Calculated properties

Q: What does r²SCAN ΔSCF on r²SCAN+rVV10 geometries give for a Br atom (bonded to Al and 2 Ni of the surface; one of 2 alike) of reacted Br2 (split into 2 × Br (on Al and Ni)) on clean NiAl(110) surface (areal coverage of 1.08 per square nanometer) (remark: its lab check passed, but had no case like this; other products may be lower)?
A: The Fermi-referenced Br 3d5/2 XPS binding energy calibrated to a single measured peak is 69.27 eV.

Task: estimate the PBEsol ΔSCF on r²SCAN+rVV10 geometries result for a Br atom (bonded to Al of the surface) of reacted SiBr4 (split into Br3HOSi (with OH from the slab, with no bond to the surface) and Br (on Al)) on Al<sub>2</sub>O<sub>3</sub> (amorphous, 7.2 surface OH per nm²) (areal coverage of 0.90 per square nanometer) (remark: its lab check passed, but had no case like this; one small patch, and a learned potential made the glass; the surface is metastable, as it has a lower form; other products may be lower).
Answer: Br 3d5/2 core-level binding energy (CLBE, from the surface's pre-adsorption vacuum level, aligned to one measured peak) 73.88 eV

Q: What does PBEsol ΔSCF on r²SCAN+rVV10 geometries give for a Br atom (bonded to Hf, and to Cu of the surface; one of 2 alike) of intact adsorbed HfBr4 on bare Cu(111) (coverage 1.14 per nm²) (remark: its lab check passed, but had no case like this)?
A: The Fermi-referenced Br 3d5/2 XPS binding energy calibrated to a single measured peak is 69.01 eV.

Task: estimate the PBEsol ΔSCF on r²SCAN+rVV10 geometries result for a Br atom (bonded to Hf, and to Ru of the surface; one of 2 alike) of intact adsorbed HfBr4 on bare Ru(0001) surface (areal coverage of 0.99 per square nanometer) (remark: its lab check passed, but had no case like this).
Answer: Fermi-referenced Br 3d5/2 XPS binding energy calibrated to a single measured peak 69.28 eV

Q: What does r²SCAN ΔSCF on r²SCAN+rVV10 geometries give for a Br atom (bonded to H, and to Hf of the surface) of intact adsorbed HBr on bare monoclinic HfO2(-111) (coverage 0.76 per nm²) (remark: its lab check passed, but had no case like this; at best metastable, as a reacted form is lower)?
A: The Br 3d5/2 core-level binding energy (CLBE, from the surface's pre-adsorption vacuum level, aligned to one measured peak) is 76.89 eV.

Task: estimate the RPBE ΔSCF on r²SCAN+rVV10 geometries result for a Br atom (bonded to 2 Ru and Al of the surface) of reacted HBr (split into Br (on Al and Ru) and H (on Ru)) on bare RuAl(110) (coverage 1.00 per nm²) (remark: its lab check passed, but had no case like this; other products may be lower).
Answer: Fermi-referenced Br 3d5/2 XPS binding energy calibrated to a single measured peak 69.15 eV

Q: What does PBEsol ΔSCF on r²SCAN+rVV10 geometries give for a surface Br atom (bonded to Si; level with the surface's top heavy atom; one of 8 alike) of bromine-passivated Si(100)-2×1 surface with a single Br on every dimer atom (remark: its lab check passed, but had no case like this)?
A: The Br 3d5/2 ionization potential (IP, relative to vacuum, aligned to one experimental line) is 74.36 eV.

Q: What does HSE06 ΔSCF give for an added Br atom (bonded to 1 Si at 2.24 Å; 0.4 Å into the amorphous SiO2 from the Si/SiO2 interface at the channel's upper face) at a Si dangling bond (backed by two Si and one O) with added Br (charge 0; 0.2 Å into the Si from the Si/SiO2 interface at the channel's upper face) in a stack of HfO<sub>2</sub> on SiO<sub>2</sub>/Si(001) (remark: atoms' shifts narrowly missed their lab check; one small model of the interface)?
A: The XPS binding energy of Br 3d5/2 from the silicon valence-band edge, calibrated to a single measured peak is 68.60 eV.